(101) RbCaCl3 surface (P4/mbm), 8.7-Å-thick slab by DFT-HSE06 => EA 1.95 eV
Zr3SSe5 (P3m1), substitutional Nb impurity at the Zr site (site 1 of 3), on 1 of 12 sublattice sites by r²SCAN+rVV10 => ΔE_sub 2.42 eV
HfZr2Se3Te3 (Cm), nanosheet, number of layers: 2 by mBEEF => D(E) averaged from about 0.2 eV below to about 0.2 eV above EF 0.153 states/eV per atom
MnRh5Se8 (I-4m2), substitutional P impurity at the Se site (next to 4 Rh), on 1 of 16 sublattice sites by DFT-PBEsol => ΔE_sub -0.07 eV
(10-10) NaGeSb surface (P63mc), 10.4-Å-thick slab by DFT-r2SCAN (remark: doubtful: it includes the strain energy of another functional's geometry) => surface energy 0.73 J m-2
delta-Al3Ni2 (P-3m1), substitutional As impurity at the Ni site, on 1 of 18 sublattice sites by HSE12 => D(E) averaged from about 0.4 eV below to about 0.4 eV above EF 0.164 states/eV per atom
Cd4ZnHgS4Se2 (Cm) by DFT (LDA) => conduction-band effective mass 0.09 m₀
CsH4AlO2F4 (C2/c), neutral Al self-interstitial, 24-atom supercell by MS1 => calculated largest energy gap near the Fermi level 3.197 eV, calculated energy gap between occupied and unoccupied states 1.973 eV
CaMg8Rh4 (C2/m), neutral Rh vacancy defect, 26-atom supercell by r²SCAN+D3(BJ) => D(E) averaged from about 0.4 eV below to about 0.4 eV above EF 0.452 states/eV per atom
BaGeOsO6 (P312), neutral Ge self-interstitial, relative to the pure elements, supercell of 27 atoms by r²SCAN+D3(BJ) => E_f -0.90 eV
Y3Rh2AuIn3 (P31m), neutral Au-on-Rh antisite, 27-atom cell by rVV10 => D(E) averaged from about 0.4 eV below to about 0.4 eV above EF 0.625 states/eV per atom
Y6BiSe5 (C2/m) by DFT-HSE06 (remark: doubtful: it includes the strain energy of another functional's geometry) => E_f -1.82 eV atom⁻¹
V12Al3Ge (Pmmm), neutral V-on-Al antisite (site 2 of 2), 32-atom cell, from the pure elements by DFT-HSE06 (remark: doubtful: it includes the strain energy of another functional's geometry) => E_f 0.33 eV
(010) Mg2NiGa3 surface (Cmcm), 12.7-Å-thick slab by vdW-DF2 => E_vac − EF 4.15 eV
KLi2Sb (Pmmn) by DFT-PBEsol => conduction-band effective mass 0.25 m₀
(010) ordered Hf0.5Ti0.5Ge2 surface (Amm2), 7.4-Å-thick slab by AM05 (remark: doubtful: it includes the strain energy of another functional's geometry) => surface energy 1.74 J m-2